Simulation summary

formula, symmetry, theory, Debye temperature ΘD from the average sound velocity [K]
HfN4TiZr2, Pmm2, GGA-PBEsol, 653.7